Within vdW-DF3-opt2, TiWInC (space group P-6m2, no. 187) is found to have a cell volume per atom of 15 Å^3/atom. Within mBEEF, ordered Mg<sub>0.5</sub>Cd<sub>0.5</sub>S (space group R3m, no. 160) (biaxially strained by +0.75% in the (0001) plane) is found to have a cell volume per atom of 24 Å^3/atom. BAlIn<sub>2</sub>N<sub>3</sub>P (space group Amm2, no. 38) was studied in PBEsol, where its cell volume per atom equals 13 Å^3/atom. Within PET-OMat-S+D3(BJ) (machine-learned potential), Ga<sub>5</sub>AlN<sub>2</sub>P<sub>4</sub> (space group P3m1, no. 156) (biaxially strained by +1.6% in the (11-20) plane) is found to have a cell volume per atom of 18 Å^3/atom. Within vdW-DF3-opt2, SiS (space group Cmc21) is found to have a cell volume per atom of 22 Å^3/atom. Al<sub>2</sub>GaN<sub>3</sub> (space group R3, no. 146) was studied in PBEsol, where its cell volume per atom equals 11 Å^3/atom. CaSnSb<sub>2</sub>O<sub>8</sub> (space group Cmmm, no. 65) was studied in r²SCAN, where its cell volume per atom equals 12 Å^3/atom. Within r2SCAN-L, V<sub>3</sub>Al (space group P4/mmm, no. 123) (biaxially strained by -0.8% in the (100) plane) is found to have a cell volume per atom of 14 Å^3/atom.